Q: What does SevenNet-0 (machine-learned potential) give for Hf substituting for Nb in A15 Nb3Si in Pm-3n (1 in 24)?
A: The substitutional energy is -0.09 eV.

Q: What does DFT-LDA give for Fe<sub>3</sub>Mg<sub>2</sub>P in #166 (remark: not the ground state)?
A: The average DOS within approximately ±0.4 eV of the Fermi level is 0.895 states/eV per atom, the degree of spin polarisation around E<sub>F</sub> is -32.32 % and the maximum atom-resolved spin moment is 1.586 μB.

Q: What does HSE03 give for Zn<sub>2</sub>MnN<sub>3</sub>(100) in #36 (4.7 Å thick) (remark: not the ground state)?
A: The maximum atom-resolved spin moment is 1.927 μB.

Task: estimate the HSE result for substitutional Au on the Ag site (AuAg) in ZnAg<sub>4</sub>La in #216 (sublattice concentration 1/16).
Answer: average DOS within approximately ±0.4 eV of the Fermi level 0.394 states/eV per atom